Simulation summary

YRh2B2C (space group I4/mmm) | r²SCAN (remark: metallic, and in good metals electrons carry most of the heat) | electronic thermal conductivity by Wiedemann Franz at 300 K 40 W/(m K) | bulk over shear modulus 3.82 | longitudinal sound speed 6.23 km/s | transverse sound speed 2.75 km/s | mean sound speed 3.10 km/s | Debye temperature 400 K | minimum lattice thermal conductivity 1.2 W/(m K)
GaInYLa (space group P4mm) | r²SCAN (remark: metallic, and in good metals electrons carry most of the heat) | electronic thermal conductivity by Wiedemann Franz at 300 K 14 W/(m K) | bulk over shear modulus 2.12 | longitudinal sound speed 3.87 km/s | transverse sound speed 2.08 km/s | mean sound speed 2.33 km/s | Debye temperature 232 K | minimum lattice thermal conductivity 0.50 W/(m K)
AuAgMg2 (space group Fm-3m) | r²SCAN (remark: metallic, and in good metals electrons carry most of the heat) | electronic thermal conductivity by Wiedemann Franz at 300 K 160 W/(m K) | bulk over shear modulus 2.45 | longitudinal sound speed 3.92 km/s | transverse sound speed 2.02 km/s | mean sound speed 2.26 km/s | Debye temperature 258 K | minimum lattice thermal conductivity 0.65 W/(m K)
IrRhScSi2 (space group I-4m2) | r²SCAN (remark: metallic, and in good metals electrons carry most of the heat) | electronic thermal conductivity by Wiedemann Franz at 300 K 37 W/(m K) | bulk over shear modulus 1.98 | longitudinal sound speed 6.09 km/s | transverse sound speed 3.35 km/s | mean sound speed 3.73 km/s | Debye temperature 446 K | minimum lattice thermal conductivity 1.1 W/(m K)